1. a-InZnO (In:Zn = 1:5), Zn atom (bonded to 4 O; 3.60 Å from the defect) at an O vacancy (charge 0; the missing O was bonded to 1 In and 3 Zn; nearest metals Zn at 1.6 Å, Zn at 2.1 Å, Zn at 2.3 Å, In at 2.6 Å and Zn at 3.3 Å): DFT (r2SCAN) (remark: such values missed their lab check; a learned potential made the glass) ⁶⁷Zn NQCC (C_Q) 18.1 MHz, asymmetry parameter η of the electric field gradient tensor 0.73
2. a-InZnO (In:Zn = 1:2), Zn atom (with a share of the trapped electrons; neighbours O at 1.89, 2.05 and 2.07 Å; nearest metal In at 2.46 Å; 3.06 Å from the defect) at an O vacancy holding one H (charge -1; as H on metal; the missing O was bonded to 3 Zn; nearest metals Zn at 1.7 Å, Zn at 1.7 Å, Zn at 2.8 Å, Zn at 3.1 Å and In at 3.1 Å): HSE06 on r²SCAN geometries (remark: such values missed their lab check; a learned potential made the glass; it may ionize in a larger cell; metals trap two of the electrons, and in HSE06 such forms are almost never as stable as charge +1; includes a lasting rearrangement of the glass) ⁶⁷Zn NQCC (C_Q) -26.3 MHz, asymmetry parameter η of the electric field gradient tensor 0.59
3. amorphous In-Ga-Zn-O (In:Ga:Zn = 1:2:1), Zn atom (bonded to 4 O; 3.53 Å from the defect) at an O vacancy (charge +2; the missing O was bonded to 2 Ga and 1 Zn; nearest metals Ga at 1.9 Å, Zn at 2.3 Å, Ga at 2.6 Å, Zn at 3.2 Å and Zn at 3.2 Å): LAK on r²SCAN geometries (remark: such values missed their lab check; a learned potential made the glass) ⁶⁷Zn NQCC (C_Q) 24.0 MHz
4. a-GaZnO (Ga:Zn = 1:2), Zn atom (bonded to 4 O at 1.90 to 2.06 Å), quenched, defect-free, sample ID 6: r²SCAN with semicore states (remark: such values missed their lab check; a learned potential made the glass) ⁶⁷Zn NQCC (C_Q) 20.2 MHz
5. a-GaZnO (Ga:Zn = 1:5), Zn atom (with a share of the trapped electrons; neighbours O at 1.92 and 2.05 Å; nearest metal Zn at 2.41 Å; 1.84 Å from the defect) at an O vacancy holding one H (charge -1; as H on metal; the missing O was bonded to 4 Zn; nearest metals Zn at 1.6 Å, Zn at 1.8 Å, Zn at 1.8 Å, Zn at 2.5 Å and Zn at 3.4 Å): DFT (r2SCAN) (remark: such values missed their lab check; a learned potential made the glass; metals trap two of the electrons, and in HSE06 such forms are almost never as stable as charge +1) ⁶⁷Zn NQCC (C_Q) 39.6 MHz, asymmetry parameter η of the electric field gradient tensor 0.61
6. amorphous In-Ga-Zn-O (In:Ga:Zn = 2:1:3), Zn atom (bonded to 4 O; to 5 O without the defect; 2.51 Å from the defect) at an O vacancy holding two H (charge +2; as one H on metal and a hydroxyl; the missing O was bonded to 2 In and 2 Zn; nearest metals In at 2.1 Å, In at 2.2 Å, Zn at 2.6 Å, Zn at 3.1 Å and Zn at 3.2 Å): DFT (r2SCAN) (remark: such values missed their lab check; a learned potential made the glass) ⁶⁷Zn NQCC (C_Q) -15.8 MHz, asymmetry parameter η of the electric field gradient tensor 0.43
7. amorphous In-Ga-Zn oxide (In:Ga:Zn = 1:3:6), Zn atom (bonded to 4 O at 1.89 to 2.06 Å), defect-free, quenched sample 5: r²SCAN with semicore states (remark: such values missed their lab check; a learned potential made the glass) ⁶⁷Zn NQCC (C_Q) 25.2 MHz
8. amorphous Ga-Zn oxide (Ga:Zn = 1:1), Zn atom (bonded to 4 O at 1.88 to 2.07 Å), defect-free, quenched sample 7: LAK on r²SCAN geometries (remark: such values missed their lab check; a learned potential made the glass; the sign means little, as η is near 1) ⁶⁷Zn NQCC (C_Q) 28.1 MHz
9. a-InZnO (In:Zn = 5:1), Zn atom (bonded to 5 O at 2.00 to 2.32 Å), quenched, defect-free, sample ID 7: LAK on r²SCAN geometries (remark: such values missed their lab check; a learned potential made the glass) ⁶⁷Zn NQCC (C_Q) 25.2 MHz
10. amorphous In-Ga-Zn-O (In:Ga:Zn = 1:3:2), Zn atom (bonded to 4 O; 2.41 Å from the defect) at interstitial H (charge -1; as H on metal; nearest metals Ga at 1.6 Å, Zn at 2.3 Å, Zn at 2.4 Å, Ga at 2.7 Å and Zn at 3.1 Å): LAK on r²SCAN geometries (remark: such values missed their lab check; a learned potential made the glass; usually not the lowest form at this charge) ⁶⁷Zn NQCC (C_Q) -22.0 MHz
11. amorphous In-Ga-Zn-O (In:Ga:Zn = 5:1:6), Zn atom (bonded to 4 O; 3.78 Å from the defect) at an O vacancy (charge +2; the missing O was bonded to 2 In and 1 Ga; nearest metals Ga at 1.8 Å, In at 2.4 Å, In at 2.6 Å, Zn at 3.2 Å and In at 3.5 Å): DFT (r2SCAN) (remark: such values missed their lab check; a learned potential made the glass) ⁶⁷Zn NQCC (C_Q) -18.9 MHz, asymmetry parameter η of the electric field gradient tensor 0.69